Simulation summary

orthorhombic BaInGaO4 (Imma, no. 74)
functional: optB88-vdW
calculated Eg: 1.38 eV

tetragonal ZrNiGe2 (P4/nmm, no. 129)
functional: MACE-MPA-0 (machine-learned potential)
frequency of the lowest Γ-point optical mode (negative values denote imaginary frequencies): 93.78 cm^-1

triclinic C4H6Cl10Si4 (P-1, no. 2)
functional: r2SCAN+rVV10
average electron effective mass: 0.81 m_e

rhombohedral Mg3CrO6 (R3, no. 146)
functional: r2SCAN
strong-absorption onset (α = 10 μm⁻¹): 1.141 eV
index of refraction n for 589 nm light: 3.061
index of refraction n for 193 nm light: 1.085